With PET-OMat-S (machine-learned potential), we obtain for substitutional C on the N site (next to 1 Hf and 5 Ti) in ordered Hf₀.₂₅Ti₀.₇₅N (space group I4/mmm, no. 139) (1 in 16) a ΔE_sub of 1.5 eV.
Calculations on a neutral Sn vacancy defect (next to 2 Si and 2 Sn) in ordered Sn₀.₅Ge₀.₁₂₅Si₀.₃₇₅ (space group Amm2, no. 38) (32-atom cell, from the pure elements) with r²SCAN+D3(BJ)-ATM yield an E_form of 2.7 eV.
With r²SCAN, we obtain for SrPtCuAl₅(010) surface (space group Imm2, no. 44) (10.9 Å film) a surface energy σ of 1.3 J/m2.
With AM05, we obtain for Ta₄VS₈ (space group Cm, no. 8) a magnetic moment per atom of 0.2 μ_B/atom.
Calculations on a sheet of SnTeS₄ (space group Pmn2₁, no. 31) (1 layer) with r²SCAN+D3(BJ) yield a cleavage energy of 0.3 J/m2.
With GGA-PBEsol, we obtain for BaRu₂O₆(112̄0) surface (space group P3̄1m, no. 162) (7.9 Å film) a near-Fermi-level density of states (DOS, window half-width ≈ 0.2 eV) of 0.468 states/eV per atom.
Calculations on the (10-10) surface of NbMo2 (space group P-3m1) (3.9 Å film) with PBEsol+DMFT yield a maximum dynamically screened moment of a d shell in the paramagnetic state of 0.178 Bohr magnetons, a largest unscreened (instantaneous) d-shell local moment of 1.792 Bohr magnetons and a quasiparticle mass enhancement factor m*/m_b of 1.148.
With GGA-PBEsol, we obtain for substitutional In on the Pd site (next to 4 Cu, 7 Pd and 3 Ti) in TiPd₇Cu₄ (space group P3̄m1, no. 164) (14.3% In) a near-Fermi-level density of states (DOS, window half-width ≈ 0.4 eV) of 0.548 states/eV per atom.
Calculations on substitutional Ge on the In site in Y₄InS₂ (space group P2₁/m, no. 11) (1 in 4) with r²SCAN yield a near-Fermi-level density of states (DOS, window half-width ≈ 0.4 eV) of 0.593 states/eV per atom.
With DFT-LDA, we obtain for a neutral Sn vacancy defect (site 4 of 4) in ordered Sn₀.₄Ge₀.₆ (space group Cm, no. 8) (30-atom cell, Sn-rich) (remark: doubtful: it includes the strain energy of another functional's geometry) an E_form of 3.1 eV.
With r²SCAN+D3(BJ), we obtain for a sheet of HfSHBr (space group R3m) (2 layers) (remark: doubtful) a CBM depth below vacuum of 5.7 eV.
With HSE, we obtain for neutral antisite Sb on the In sublattice in InAl₃As₂Sb₂ (space group Cmm2, no. 35) (32-atom cell) a calculated largest spacing between adjacent energy levels near the Fermi level of 0.468 eV and a calculated highest occupied to lowest unoccupied eigenvalue gap of 0.468 eV.
With r²SCAN, we obtain for Sc₅Co₄Cu(110) surface (space group P4/mmm, no. 123) (6.5 Å film) a surface energy σ of 1.8 J/m2.
Calculations on substitutional Sn on the Ge site in CuGePS (space group R3m, no. 160) (1 in 13) with N12 yield a near-Fermi-level density of states (DOS, window half-width ≈ 0.4 eV) of 0.096 states/eV per atom.
Calculations on Hf₃Nb₆Al₅Hg (space group Cmmm, no. 65) (close pair) with HSEsol yield a near-Fermi-level density of states (DOS, window half-width ≈ 0.4 eV) of 0.558 states/eV per atom.
With r²SCAN+SOC, we obtain for substitutional Rh on the Ta site in rock-salt tantalum carbide (1 in 16) a near-Fermi-level density of states (DOS, window half-width ≈ 0.4 eV) of 0.341 states/eV per atom.
Calculations on Bi substituting for Zr in Al4Zr2C5 (space group R-3m) (1 in 6) with SCAN yield a near-Fermi-level density of states (DOS, window half-width ≈ 0.4 eV) of 0.203 states/eV per atom.
With r²SCAN+D3(BJ)+SOC, we obtain for AgCu₂Al(110) surface (space group P4mm, no. 99) (10.9 Å film) a work function Φ of 4.7 eV.
In the lab, undoped In2Ge2O7 (C2/m) shows a band gap of 4.43 eV. Calculations on substitutional Mn on the Ge site in thortveitite-type indium germanate (space group C2/m, no. 12) (1 in 6) with mTASK yield a calculated largest spacing between adjacent energy levels near the Fermi level of 1.018 eV and a calculated highest occupied to lowest unoccupied eigenvalue gap of 1.018 eV.
Calculations on the (001) surface of SrSnF6 (space group Fm-3m) (13.1 Å film) with GGA-PBEsol yield a calculated E_gap of 5.1 eV.
With HSE, we obtain for WIr₃ (space group Pm3̄m, no. 221) a calculated E_gap of 0.0 eV.
With BLYP, we obtain for Ca₂Cu₂Ga(100) surface (space group Immm, no. 71) (8.5 Å film) a work function Φ of 2.8 eV.
Calculations on tysonite-type bismuth trifluoride(0001) surface (7.2 Å film) with HLE16 yield a CBM depth below vacuum of 4.6 eV.
Calculations on a neutral S vacancy (site 1 of 2) in CaLa5S8 (space group I-4) (28-atom cell, from the pure elements) with r²SCAN yield an E_form of 4.5 eV.
Calculations on CaCuSn(101̄0) surface (space group P6̄2m, no. 189) (12.7 Å film) with PET-OMAD-S (machine-learned potential) yield a surface energy σ of 0.8 J/m2.
Calculations on a neutral Sn vacancy defect (site 1 of 3) in La₂Ni₃IrSn₄ (space group P4̄m2, no. 115) (30-atom cell) with r²SCAN+rVV10+SOC yield a near-Fermi-level density of states (DOS, window half-width ≈ 0.4 eV) of 0.697 states/eV per atom.
Calculations on TiNbO₄(100) surface (space group Pmma, no. 51) (5.8 Å film) with DFT-LDA yield a magnetic moment per atom of 0.0 μ_B/atom.
Calculations on Pb₃SnS₄(010) surface (space group C2/m, no. 12) (4.1 Å film) with r²SCAN+SOC yield a calculated E_gap of 1.6 eV.
With GGA-PBEsol, we obtain for Mg₄NiO₅(100) surface (space group C2/m, no. 12) (17.1 Å film) a work function Φ of 4.2 eV.
Calculations on Al₄P₂AsSb(112̄0) surface (space group P3m1, no. 156) (8.0 Å film) with r²SCAN yield a surface energy σ of 0.7 J/m2.
With r²SCAN, we obtain for a sheet of Zr₃TaSe₈ a near-Fermi-level density of states (DOS, window half-width ≈ 0.4 eV) of 0.337 states/eV per atom.
With r²SCAN, we obtain for Fe₅Sn (space group P2/m, no. 10) a near-Fermi-level density of states (DOS, window half-width ≈ 0.4 eV) of 0.595 states/eV per atom, a spin polarization near the Fermi level of -44.08 % and a maximum site-projected spin moment of 2.733 Bohr magnetons.